{"compound": "V5S4(110) slab", "space_group": "I4/m", "system": "12.5 Å slab", "method": "DFT-PBEsol", "electronic density of states near the Fermi level (within about 0.2 eV) [states/eV per atom]": 0.892}